Computed values

r2SCAN+rVV10 with HSE06 band edges gives F-43m ZnS(110) on R-3m KTbS2(10-14), fit 2 (remark: 4f levels left out) a band offset VBM(film) − VBM(substrate) of -0.432 eV and a band offset CBM(film) − CBM(substrate) of -0.168 eV.
r2SCAN+rVV10 with HSE06 band edges predicts that K₂Se(111) covered by Cu(111) (remark: this method failed a lab check: a barrier's change between two metals on one substrate) has a Schottky barrier Φn of -0.0786 eV and a Schottky barrier Φp of 3.04 eV.
r2SCAN+rVV10 with HSE06 band edges gives ML GaS/ZrSiS (remark: this method failed a lab check: a barrier's change between two contacts, against spectra) a Schottky barrier Φn of 1.26 eV and a Schottky barrier Φp of 2.01 eV.
r2SCAN gives a-Ba₂La₂O₅ on a 4H-SiC substrate (remark: a learned potential made the glass) a density of the insulating layer of 5.27 g/cm3 and an optical permittivity of the dielectric of 3.67.
r2SCAN+rVV10 gives Im-3m V(100) on P-62m Pd2Ge(10-10) an ideal work of separation (W_sep) of 4.13 J/m2, a shortest film–substrate distance of 2.48 Å and a Φ(film) − Φ(substrate) of -0.971 eV.
r2SCAN+rVV10 predicts that an Au(001)/rock salt-structured KBr(001) stack (remark: this method failed a lab check: a work of adhesion's change between two substrates) has a separation work of 0.450 J/m2, a work of adhesion (capped at twice the metal surface energy) of 0.447 J/m2 and a contact angle of 133 deg.
r2SCAN+rVV10 with HSE06 band edges predicts that BaF₂(110) covered by Ni₃P(110) (remark: this method failed a lab check: a barrier's change between two metals on one substrate) has a Schottky barrier Φn of 3.57 eV and a Schottky barrier Φp of 5.27 eV.
r2SCAN+rVV10 predicts that the CaMg₂Bi₂(0001)/GaAs(111)B interface has an ideal work of separation (W_sep) of 1.25 J/m2, a shortest film–substrate distance of 2.59 Å and an interface dipole barrier of -1.63 eV.